DFT results

- Ag2BaMg [R-3m, no. 166]: r2SCAN barium 5p occupation number per atom 6.0, occupied Ba 5p band centre relative to EF -14.33 eV, silver 4d occupation number per atom 9.9, occupied Ag 4d band centre relative to EF -5.13 eV
- CoGa4La [Cmcm, no. 63]: r2SCAN gallium 4s occupation number per atom 1.1, occupied Ga 4s band centre relative to EF -6.18 eV, gallium 4p occupation number per atom 2.0, occupied Ga 4p band centre relative to EF -3.29 eV
- CuGe3La [P2/m, no. 10]: r2SCAN size of the Cu NMR quadrupolar coupling CQ 5.19 MHz, highest Cu NQR frequency 2.78 MHz
- Cu4S16Zr7 [R3m, no. 160]: HSE06 theoretical energy gap 1.09 eV
- C14H14Br2NbO4 [C2/c, no. 15]: r2SCAN+rVV10 mean atomic volume 10.5 A^3/atom
- LaRhAl2 [Cmcm]: r2SCAN mean La Bader volume 23.1 Å3, mean Rh Bader volume 31.9 Å3, mean Al Bader volume 13.8 Å3
- La2GaSi3 [Pmm2]: r2SCAN reflection dip wavelength λ_dip 450 nm, reflectance at the dip 40 %
- AsBi3La4 [Cmmm, no. 65]: r2SCAN+rVV10 fraction of incident sunlight absorbed by an opaque specimen 61 %, luminous transmittance of a 10 nm thick film 41 %, width of the hyperbolic frequency range 0.00 eV, average imaginary part of the interband relative permittivity (800–2500 nm) 11